Calculated properties

| formula | space group | case | method | result |
|---|---|---|---|---|
| hexagonal Hf6FeGa2 | P-62m | neutral Fe antisite on the Hf site (FeHf) (13-fold site), simulation box of 27 atoms | AM05 | density of electronic states g(E) within roughly 0.4 eV on either side of the Fermi level 0.974 states/eV per atom; spin polarization around the Fermi energy -3.56 %; total spin moment ms of the cell 1.727 Bohr magnetons; maximum spin magnetic moment on a single atom 2.345 Bohr magnetons |
| MnCo2Ni | Pmm2 | neutral Ni-on-Co antisite (next to 6 Co, 4 Mn and 2 Ni), 32-atom cell | r²SCAN | density of electronic states g(E) within roughly 0.4 eV on either side of the Fermi level 0.791 states/eV per atom; spin polarization around the Fermi energy -56.64 %; total spin moment ms of the cell 60.46 Bohr magnetons; maximum spin magnetic moment on a single atom 3.405 Bohr magnetons |
| cubic LiYCu4 | F-43m | neutral O interstitial (O_i), simulation box of 24 atoms | LDA | density of electronic states g(E) within roughly 0.4 eV on either side of the Fermi level 0.431 states/eV per atom |
| InVP2Br2 | P-6m2 | Si substituting for P, 25% Si | r²SCAN | density of electronic states g(E) within roughly 0.4 eV on either side of the Fermi level 0.534 states/eV per atom |
| TiTaCN | R3m | - | GGA-PBEsol | density of electronic states g(E) within roughly 0.4 eV on either side of the Fermi level 0.330 states/eV per atom |
| D019 ZrNi3 | P6_3/mmc | neutral Zr vacancy defect (VZr), simulation box of 24 atoms | AM05 | density of electronic states g(E) within roughly 0.4 eV on either side of the Fermi level 1.163 states/eV per atom |
| rhombohedral Mo | R-3m | - | r2SCAN+rVV10 | density of electronic states g(E) within roughly 0.4 eV on either side of the Fermi level 0.587 states/eV per atom |
| fcc Ru | - | - | r²SCAN | density of electronic states g(E) within roughly 0.4 eV on either side of the Fermi level 1.005 states/eV per atom |